Simulation summary

We ran DFT-r2SCAN on zirconium-gold-nickel-silicon metallic glass (65 at.% Zr, 13 at.% Au, 12 at.% Ni and 10 at.% Si) (remark: a learned potential made the glass; not converged) and found that its Seebeck coefficient S at 300 K is 4.7 μV K⁻¹.

When molybdenum-copper-aluminum metallic glass (42 at.% Mo, 36 at.% Cu and 22 at.% Al) is calculated with DFT-r2SCAN (remark: a learned potential made the glass; the alloy has partly unmixed; not converged), the Seebeck coefficient S at 300 K is 1.0 μV K⁻¹.

We ran DFT-r2SCAN on molybdenum-yttrium-titanium metallic glass (60 at.% Mo, 24 at.% Y and 16 at.% Ti) (remark: a learned potential made the glass; not converged) and found that its Seebeck coefficient S at 300 K is 2.3 μV K⁻¹.

We ran DFT-r2SCAN on titanium-tungsten-boron metallic glass (64 at.% Ti, 6 at.% W and 30 at.% B) (remark: a learned potential made the glass; not converged) and found that its Seebeck coefficient S at 300 K is 0.9 μV K⁻¹.

When calcium-zirconium-titanium-phosphorus metallic glass (59 at.% Ca, 20 at.% Zr, 16 at.% Ti and 5 at.% P) is calculated with DFT-r2SCAN (remark: a learned potential made the glass; the alloy has partly unmixed; not converged), the Seebeck coefficient S at 300 K is 2.1 μV K⁻¹.

We ran DFT-r2SCAN on nickel-titanium-boron metallic glass (50 at.% Ni, 28 at.% Ti and 22 at.% B) (remark: a learned potential made the glass; not converged) and found that its Seebeck coefficient S at 300 K is 0.8 μV K⁻¹.

We ran DFT-r2SCAN on magnesium-copper-silver metallic glass (70 at.% Mg, 24 at.% Cu and 6 at.% Ag) (remark: a learned potential made the glass; not converged) and found that its Seebeck coefficient S at 300 K is -5.1 μV K⁻¹.

When zirconium-nickel metallic glass (76 at.% Zr and 24 at.% Ni) is calculated with DFT-r2SCAN (remark: a learned potential made the glass; not converged), the Seebeck coefficient S at 300 K is 1.5 μV K⁻¹.